DFT results

Ba3Ag2Sb4 (space group C2/m), +1.5% shear strain between [001] and [010] by optPBE-vdW → calculated energy band gap 0.0 eV
MoAg (space group Pmma, #51) by DFT (PBEsol) → D(E) averaged from about 0.2 eV below to about 0.2 eV above E$_F$ 0.817 states/eV per atom, mean Fermi speed 3.873 10⁵ m/s